Calculated properties

crystal & space group & case & functional & remark & result & expt. \\
\hline
monoclinic Y$_{2}$CuO$_{2}$I$_{3}$ & P2$_{1}$/m & no spin & r²SCAN+rVV10 & - & E$_{f}$ -2.30 eV per atom & - \\
Ga$_{2}$AsP (thickness 1.13 um, dopant conc. 1E+15 cm-3) & - & - & VASP (mBJ) & - & breakdown voltage V$_{B}$ 52.3 V; electron drift velocity under breakdown conditions 0.573 10⁷ cm/s; electric field at α$_{p}$ = 10⁴ cm⁻¹ 0.468 MV/cm & - \\
rhombohedral ScRh$_{4}$Tl$_{4}$ & R$\bar{3}$m & - & r2SCAN & - & V/N 19.0 Å3/atom & - \\
tetragonal TiIrPt$_{2}$ & P4/nmm & - & r2SCAN & - & magnetization M 0.00 μ_B/atom & - \\
ATO-type SiGeO4 with 12 CF2 bridges & - & - & r²SCAN-D4 & - & bulk modulus 41.8 GPa; density 2.90 g cm⁻³ & - \\
hexagonal Tm$_{3}$Cu$_{3}$In$_{3}$N & P$\bar{6}$ & - & r2SCAN & 4f moments left out & magnetization M 0.00 μ_B/atom & - \\
cubic LiO & Fm$\bar{3}$m & (210) facet & PBE & - & E$_{surf}$ 0.50 J/m^2 & - \\
orthorhombic LaPd & Cmcm & - & r2SCAN & - & density 7.95 g cm⁻³; E$_{hull}$ (compound itself excluded from the hull) -59 meV/atom; energy of cohesion 4.86 eV per atom; density of states at the Fermi level 0.71 per eV per atom & - \\
La2AgIn & Fm-3m & (110) surface & PBE & - & E$_{surf}$ 0.72 J/m^2 & - \\
tetragonal LaCuOS & P4/nmm & - & r2SCAN & - & E$_{f}$ -2.25 eV per atom & - \\
tetragonal Ba$_{3}$Pd$_{8}$ & P$\bar{4}$m2 & - & r2SCAN & - & E$_{hull}$ (compound itself excluded from the hull) 55 meV/atom; density of states at the Fermi level 0.54 per eV per atom & - \\
trigonal ScMg$_{3}$ & P$\bar{3}$m1 & - & r2SCAN & - & E$_{f}$ 0.00 eV per atom & - \\
hexagonal BaLaAl$_{4}$ & P6/mmm & $\mathrm{H_{i}}$ center & r2SCAN & - & E$_{bind}$ (single H interstitial) 0.60 eV; relaxation volume Ω$_{rel}$ of an interstitial hydrogen atom -2.7 Å³; net cell magnetic moment change ΔM for one added H atom 0.00 Bohr magnetons & - \\
cubic SrF$_{2}$ & - & - & r2SCAN & - & calculated band gap E$_{g}$ 7.60 eV & - \\
GaN grown in a hydrogen ambient (10^0 bar, 1100 °C, anion share 1) with Mg at a doping level of 10^17.4 cm⁻³ & - & - & our DFT code (r²SCAN) & hydrogen from H2 or its compound with the anion, whichever gives it the lower chemical potential & Fermi level position at room temperature 0.196 eV; thermal ionisation energy of the acceptor 0.218 eV & - \\
P-Cu$_{2}$WS$_{4}$ & - & - & r²SCAN+rVV10 & - & density 4.85 g cm⁻³; E$_{hull}$ (compound itself excluded from the hull) 46 meV/atom; energy of cohesion 4.65 eV per atom & - \\
monoclinic CuIn$_{2}$Se$_{3}$I & Cm & - & HSE06+D3 & - & E$_{f}$ -0.55 eV per atom & - \\
α-SnO & - & - & r²SCAN+rVV10 & - & density 6.52 g cm⁻³; energy of cohesion 4.58 eV per atom; density of states at the Fermi level 0.018 per eV per atom & density = 6.446 g/cm³ (tetragonal, 273 K), cohesive energy = 4.3 eV per atom (heat of atomization of crystalline solid) \\
rhombohedral BaSn(BO$_{3}$)$_{2}$ & R$\bar{3}$ & - & r2SCAN & - & E$_{f}$ -2.61 eV per atom & - \\
YBiO4 & C2/c & (12-1) surface & r²SCAN+rVV10 & - & E$_{surf}$ 1.05 J/m^2 & - \\
Li2Ta3WO12 & Cmm2 & - & r2SCAN & - & E$_{f}$ -2.67 eV per atom & - \\
cubic RbMgGaF$_{6}$ & F$\bar{4}$3m & - & r2SCAN & - & magnetization M 0.00 μ_B/atom & - \\
trigonal Cs$_{2}$Li$_{3}$F$_{5}$ & P321 & - & r2SCAN & - & self-trapping energy of the hole polaron 1.42 eV; self-trapped hole level depth 4.07 eV & - \\
cubic CrIr$_{3}$ & Pm$\bar{3}$m & (111) facet, no spin & PBE & - & E$_{surf}$ 2.38 J/m^2 & - \\
four-coordinate vacancy with Ti and Y neighbors in HfO$_{2}$ (Δμ(O) = −4.15 eV) & - & - & VASP (PBEsol, Makov-Payne) & - & thermal trap depth of the first electron 1.46 eV; first-electron relaxation energy 0.930 eV & - \\
tetragonal Hf$_{4}$N$_{5}$ & I4/m & - & r2SCAN & - & Wulff-averaged surface energy 1.43 J/m^2; fraction of the Wulff shape covered by the predominant {hkl} family 61 %; equilibrium morphology flatness 1; Wulff shape elongation 1.01; Wulff shape sphericity Ψ 0.83; formation energy ΔE$_{f}$ for a 5 nm crystallite -1.693 eV per atom & - \\
Tl2U2O7 & Imma & - & r2SCAN & - & density 8.55 g cm⁻³; E$_{hull}$ (compound itself excluded from the hull) -46 meV/atom; energy of cohesion 5.85 eV per atom & - \\
hexagonal Ho$_{5}$Ir$_{3}$ & P6$_{3}$/mcm & - & r2SCAN & - & density 12.87 g cm⁻³; E$_{hull}$ (compound itself excluded from the hull) 47 meV/atom; density of states at the Fermi level 0.54 per eV per atom & - \\
trigonal In$_{2}$Ti$_{5}$N$_{4}$ & P$\bar{3}$m1 & - & r2SCAN & - & density 6.38 g cm⁻³; energy of cohesion 5.74 eV per atom; density of states at the Fermi level 0.614 per eV per atom & - \\
cubic ZrZn$_{2}$Al & Fm$\bar{3}$m & - & PBE & - & density 6.13 g cm⁻³; E$_{hull}$ (compound itself excluded from the hull) 291 meV/atom; energy of cohesion 3.07 eV per atom; density of states at the Fermi level 0.69 per eV per atom & - \\
NiAsSe & P213 & (100) surface, no spin & r2SCAN & - & vacuum work function 4.98 eV & - \\
rhombohedral HgTiO$_{3}$ & R$\bar{3}$c & (01$\bar{1}$5) facet & r²SCAN+rVV10 & - & VBM depth below vacuum (semi-local functional) 6.26 eV; semi-local DFT electron affinity (EA) 4.43 eV & - \\